RPBE + defect scattering theory gives a Ti-on-Si substitution in cubic ruthenium monosilicide (Pm3̄m, cubic) (remark: not checked against measurements) a residual resistivity increase per at.% of defects, dilute limit of 8.82 μΩ cm per at.%. RPBE + defect scattering theory predicts that a Si self-interstitial in cubic cobalt disilicide (Fm3̄m, cubic) (forcing a single Co atom off its regular site) (remark: not checked against measurements; less reliable, as a host atom has left its site) has a residual resistivity increase per at.% of defects, dilute limit of 15.2 μΩ cm per at.%. r2SCAN + defect scattering theory gives an O-on-Al substitution in tetragonal Al₃Hf (I4/mmm, tetragonal) (Wyckoff position 2b (Al), D0_22 phase) (remark: not checked against measurements) a direction-averaged residual resistivity per atomic percent in the dilute limit of 46.6 μΩ cm per at.%, a Δρ0,a/c in the dilute limit of 43.8 μΩ cm per at.% and a c-axis residual resistivity per atomic percent in the dilute limit of 52.0 μΩ cm per at.%. PBEsol + defect scattering theory gives O at an interstitial site in cubic IrAl (Pm3̄m, cubic) (remark: not checked against measurements; spin-orbit coupling would change it) a residual resistivity increase per at.% of defects, dilute limit of 28.2 μΩ cm per at.%. LAK + defect scattering theory gives Pt at a substitutional site in cubic iridium (Fm3̄m, cubic) (remark: spin-orbit coupling would change it) a residual resistivity increase per at.% of defects, dilute limit of 0.766 μΩ cm per at.%. RPBE + defect scattering theory predicts that off-center C on Si's site in Ru2Si (Pnma) (remark: not checked against measurements) has a direction-averaged residual resistivity per atomic percent in the dilute limit of 20.6 μΩ cm per at.%. LAK + defect scattering theory gives Ni on Al's site in Al3Ti (I4/mmm) (the 4d Al site, D022 structure) (remark: not checked against measurements) a direction-averaged residual resistivity per atomic percent in the dilute limit of 17.5 μΩ cm per at.%. LAK + defect scattering theory predicts that a Ti self-interstitial in hexagonal pentatitanium trisilicide (P6₃/mcm, hexagonal) (forcing a single Si atom off its regular site) (remark: not checked against measurements; only the initial slope, as a whole at.% may add far less; less reliable, as a host atom has left its site) has a direction-averaged residual resistivity per atomic percent in the dilute limit of 121 μΩ cm per at.%.